the Σ51 (1 1 10)[1-10] symmetric tilt grain boundary in bcc Mo by LAK + Landauer transport (remark: the same calculation in r2SCAN missed its lab check) -> area-normalized resistance 0.630 fΩ m², 1 − T̄ (T̄ = mean electron transmission probability) 42.9 %, area-normalised Landauer conductance, G/A 0.6814 ×10¹⁵ S/m²
the Σ9 (114)[1-10] symmetric tilt grain boundary in fcc Cu by LAK + Landauer transport (remark: the same calculation in r2SCAN missed its lab check; a lower structure may exist) -> area-normalized resistance 0.122 fΩ m², 1 − T̄ (T̄ = mean electron transmission probability) 12.2 %, area-normalised Landauer conductance, G/A 0.9927 ×10¹⁵ S/m²
Σ5 (110)/(7-10)[001] asymmetric tilt grain boundary in rock-salt TiN by LAK + Landauer transport (remark: the same calculation in r2SCAN missed its lab check on pure metals' clean boundaries) -> area-normalized resistance 1.95 fΩ m², R̄ (incident from (110) grain) 71.5 %, R̄ (incident from (7-10) grain) 68.7 %, area-normalised Landauer conductance, G/A 0.3597 ×10¹⁵ S/m²
fcc Ir Σ9[1-10](771)/(-5-57) ATGB by PBEsol + Landauer transport (remark: the same calculation in r2SCAN missed its lab check) -> area-normalized resistance 0.583 fΩ m², R̄ (incident from (771) grain) 54.6 %, R̄ (incident from (-5-57) grain) 52.7 %, area-normalised Landauer conductance, G/A 0.9190 ×10¹⁵ S/m²